First-principles data

We ran LAK on r2SCAN geometries on a Ga atom (bonded to 4 O at 1.81 to 1.86 Å) (the higher in coupling of 2 such) in amorphous ternary oxide containing gallium and zinc in a mole ratio of 5 to 1 (defect-free, quenched sample 5) (remark: such values missed their lab check; a learned potential made the glass) and found that its quadrupole coupling C_Q of ⁷¹Ga is 15.6 MHz.

We ran LAK on r2SCAN geometries on a Ga atom (bonded to 4 O at 1.82 to 1.99 Å) in amorphous Ga₂O₃ (defect-free, quenched sample 5) (remark: such values missed their lab check; a learned potential made the glass) and found that its quadrupole coupling C_Q of ⁷¹Ga is 22.2 MHz.

We ran HSE06 on r2SCAN geometries on a Ga atom (bonded to 4 O; 3.09 Å from the defect) at an O vacancy holding one H (charge -1; as H on metal; the missing O was bonded to 3 Ga; nearest metals Ga at 1.9 Å, Ga at 2.1 Å, Ga at 2.4 Å, Ga at 2.7 Å and Ga at 3.4 Å) in amorphous ternary oxide containing indium and gallium in a mole ratio of 1 to 2 (remark: such values missed their lab check; a learned potential made the glass; it may ionize in a larger cell; metals trap two of the electrons, and in HSE06 such forms are almost never as stable as charge +1) and found that its quadrupole coupling C_Q of ⁷¹Ga is 22.0 MHz.

We ran r2SCAN with semicore states on a Ga atom (bonded to 5 O at 1.82 to 2.12 Å) in In-Ga-Zn oxide (amorphous, 2:3:1 metal atomic ratio) (defect-free, quenched sample 5) (remark: such values missed their lab check; a learned potential made the glass) and found that its quadrupole coupling C_Q of ⁷¹Ga is -15.5 MHz.